Computed values

CsSnClIBr (space group P4/mmm, #123), -1.2% uniaxial deformation along [100]; GGA-PBE; electron effective mass m* 0.11 m_0
MnCo$_{7}$ (space group P4/mmm, #123), (001) in-plane biaxial strain of +2.4%, no out-of-plane cell relaxation; PET-OMat-S (machine-learned potential); E$_{strained}$ − E$_{unstrained}$ 12.36 meV per atom; average in-plane stress (σ$_{xx}$ + σ$_{yy}$)/2 (tensile > 0) 7.466 GPa
CdHg$_{2}$Te$_{3}$ (space group C2, #5); rev-vdW-DF2; E$_{f}$ -0.26 eV/atom
Fe6As2P (space group Imm2); GGA-PBE; largest on-site spin moment 2.560 Bohr magnetons